Calculated properties

Task: estimate the transition-state theory on rev-vdW-DF2//r²SCAN+rVV10 (no better than guessing on published processes) result for the initial uptake of bis(ethylcyclopentadienyl)ruthenium after the inhibitor 3-hexyne (100 Pa; a layer with a one-molecule gap in each cell wherever it stays) on Cu(111) (bare) versus SiOCH, represented by methylated amorphous SiO2 with 2.8 Si–CH3 and 1.4 OH per nm² (P_prec = 10 Pa) (remark: this method missed its lab check on sticking probabilities; first steps on ideal surfaces, not a film's selectivity; one patch of a glass that a learned potential made; the limits are for a further step that takes 1 s or no time; the slab may have a lower form; this approach missed its lab check on selectivity; uptake on Cu(111) is rough; uptake on SiOCH may be too high).
Answer: lower limit of log10 of the uptake-rate ratio Cu(111)/SiOCH at 150 °C 12.1, lower limit of log10 of the uptake-rate ratio Cu(111)/SiOCH at 350 °C 8.9, upper limit of the common logarithm of the uptake rate on Cu(111) divided by that on SiOCH, 150 °C 17.2 and upper limit of the common logarithm of the uptake rate on Cu(111) divided by that on SiOCH, 350 °C 10.4